First-principles data

r²SCAN gives Al5GaSbAs5 [P3m1, No. 156] (-4.5% biaxial strain in the (0001) plane, other dimensions held) a strain energy of 59.11 meV per atom and an average in-plane stress (tensile positive) of -9.670 GPa.
r2SCAN+SOC predicts that ZnHgSSe [R3m, No. 160] (-1.5% biaxial strain in the (0001) plane) has a strain energy of 3.432 meV per atom and an average in-plane stress (tensile positive) of -1.528 GPa.
PET-OMat-S (machine-learned potential) gives wurtzite ZnS [P6_3mc, No. 186] (+3% shear strain between [0001] and [11-20]) a strain energy of 1.705 meV per atom and a shear stress τ of 0.900 GPa.
rigid-ion Morse (force field) predicts that Li2O [Fm-3m] (+4.5% shear strain between [001] and [110]) has a strain energy of 3.501 meV per atom and a shear stress τ of 3.020 GPa.
GGA-PBEsol gives CaGeO3 perovskite [Pnma] (+1% uniaxial strain along [001], other dimensions held) a strain energy of 1.013 meV per atom and a σ (uniaxial, tension positive) of 3.104 GPa.
r²SCAN gives ZnNaRbS2 [C2/c, No. 15] (+3.6% shear strain between [010] and [100]) a strain energy of 1.549 meV per atom and a shear stress τ of 0.541 GPa.
r²SCAN predicts that ordered Si0.5Ge0.5 [P4_322, No. 95] (+2.4% uniaxial strain along [001]) has a strain energy of 4.513 meV per atom and a σ (uniaxial, tension positive) of 2.961 GPa.
r²SCAN gives cubic SrF2 [Fm-3m, No. 225] (+3% shear strain between [001] and [110]) a strain energy of 1.488 meV per atom and a shear stress τ of 0.987 GPa.